Simulation summary

With PET-OMAD-S (machine-learned potential), we obtain for orthorhombic ZrTi<sub>2</sub>N<sub>3</sub> [#71] a wavenumber of the lowest-lying optical phonon at the Brillouin zone centre (negative if imaginary) of 191.8 cm^-1. Calculations on hexagonal WCu<sub>5</sub> [#182] with GGA-PBEsol yield a wavenumber of the lowest-lying optical phonon at the Brillouin zone centre (negative if imaginary) of 50.24 cm^-1. Calculations on monoclinic PdNiSi<sub>2</sub> [#11] with SevenNet-l3i5 (machine-learned potential) yield a wavenumber of the lowest-lying optical phonon at the Brillouin zone centre (negative if imaginary) of 93.53 cm^-1. Calculations on rhombohedral InAlSe<sub>3</sub> [#161] with GGA-PBEsol yield a wavenumber of the lowest-lying optical phonon at the Brillouin zone centre (negative if imaginary) of 65.48 cm^-1. Calculations on tetragonal Hf<sub>2</sub>TaC<sub>3</sub> [#139] with MACE-MPA-0 (machine-learned potential) yield a wavenumber of the lowest-lying optical phonon at the Brillouin zone centre (negative if imaginary) of 129.4 cm^-1. Calculations on monoclinic Ti<sub>2</sub>N<sub>2</sub>O [#9] with GGA-PBE yield a wavenumber of the lowest-lying optical phonon at the Brillouin zone centre (negative if imaginary) of 171.6 cm^-1. With PET-OMAD-S (machine-learned potential), we obtain for rhombohedral NbSiC<sub>2</sub> [#160] a wavenumber of the lowest-lying optical phonon at the Brillouin zone centre (negative if imaginary) of 142.6 cm^-1. Calculations on rhombohedral CuZnSe<sub>2</sub> [#160] with SevenNet-0 (machine-learned potential) yield a wavenumber of the lowest-lying optical phonon at the Brillouin zone centre (negative if imaginary) of 49.13 cm^-1. Calculations on monoclinic Pt<sub>3</sub>Se<sub>2</sub>Te<sub>4</sub> [#8] with SevenNet-l3i5 (machine-learned potential) yield a wavenumber of the lowest-lying optical phonon at the Brillouin zone centre (negative if imaginary) of 28.55 cm^-1. With GGA-PBE, we obtain for rhombohedral ordered In<sub>0.4</sub>Al<sub>0.6</sub>As<sub>0.8</sub>Sb<sub>0.2</sub> [#160] a wavenumber of the lowest-lying optical phonon at the Brillouin zone centre (negative if imaginary) of 33.33 cm^-1. With PET-MAD-S 1.6 (machine-learned potential), we obtain for rhombohedral ordered Hg<sub>0.4</sub>Zn<sub>0.6</sub>S<sub>0.8</sub>Se<sub>0.2</sub> [#160] a wavenumber of the lowest-lying optical phonon at the Brillouin zone centre (negative if imaginary) of 19.69 cm^-1. With GGA-PBE, we obtain for rhombohedral YAgF<sub>4</sub> [#166] a wavenumber of the lowest-lying optical phonon at the Brillouin zone centre (negative if imaginary) of 58.96 cm^-1.